Calculated properties

TiMnCoSi (F-43m), at 600 K by r2SCAN meta-GGA => phonon frequency below which 50% of the heat is carried for a grain size of 100 nm 206 1/cm, phonon frequency below which 90% of the heat is carried for a grain size of 100 nm 310 1/cm
O<sub>4</sub>SrTm<sub>2</sub> (#62), evaluated at temperature T = 600 K by r2SCAN meta-GGA => phonon frequency below which 50% of the heat is carried for a grain size of 100 nm 76 1/cm, phonon frequency below which 90% of the heat is carried for a grain size of 100 nm 162 1/cm
Te<sub>5</sub>Zr (#63), evaluated at temperature T = 300 K by r²SCAN+rVV10 => phonon frequency below which 50% of the heat is carried for a grain size of 100 nm 43 1/cm, phonon frequency below which 90% of the heat is carried for a grain size of 100 nm 105 1/cm
CoGe (Pnma), at 300 K by r2SCAN meta-GGA => phonon frequency below which 50% of the heat is carried for a grain size of 100 nm 120 1/cm, phonon frequency below which 90% of the heat is carried for a grain size of 100 nm 226 1/cm
PdSnS (P213), at 600 K by r2SCAN meta-GGA => phonon frequency below which 50% of the heat is carried for a grain size of 100 nm 57 1/cm, phonon frequency below which 90% of the heat is carried for a grain size of 100 nm 104 1/cm
Ca<sub>4</sub>P<sub>2</sub>Te (#122), evaluated at temperature T = 300 K by r²SCAN+rVV10 => phonon frequency below which 50% of the heat is carried for a grain size of 100 nm 60 1/cm, phonon frequency below which 90% of the heat is carried for a grain size of 100 nm 200 1/cm
Co<sub>2</sub>Mn<sub>3</sub>O<sub>8</sub> (#31), evaluated at temperature T = 600 K by r²SCAN+U => phonon frequency below which 50% of the heat is carried for a grain size of 100 nm 98 1/cm, phonon frequency below which 90% of the heat is carried for a grain size of 100 nm 244 1/cm
PtRb<sub>2</sub>S<sub>2</sub> (#71), evaluated at temperature T = 300 K by r²SCAN+rVV10 => phonon frequency below which 50% of the heat is carried for a grain size of 100 nm 58 1/cm, phonon frequency below which 90% of the heat is carried for a grain size of 100 nm 148 1/cm
Ca<sub>4</sub>CeN<sub>4</sub> (#12), evaluated at temperature T = 300 K by r2SCAN meta-GGA => phonon frequency below which 50% of the heat is carried for a grain size of 100 nm 89 1/cm, phonon frequency below which 90% of the heat is carried for a grain size of 100 nm 242 1/cm
NbSe<sub>3</sub> (#11), evaluated at temperature T = 300 K by r²SCAN+rVV10 => phonon frequency below which 50% of the heat is carried for a grain size of 100 nm 59 1/cm, phonon frequency below which 90% of the heat is carried for a grain size of 100 nm 163 1/cm
Ag<sub>2</sub>GeMnTe<sub>4</sub> (#121), evaluated at temperature T = 300 K by r²SCAN+rVV10 => phonon frequency below which 50% of the heat is carried for a grain size of 100 nm 35 1/cm, phonon frequency below which 90% of the heat is carried for a grain size of 100 nm 84 1/cm
GeRuTe (#14), evaluated at temperature T = 300 K by r2SCAN meta-GGA => phonon frequency below which 50% of the heat is carried for a grain size of 100 nm 90 1/cm, phonon frequency below which 90% of the heat is carried for a grain size of 100 nm 168 1/cm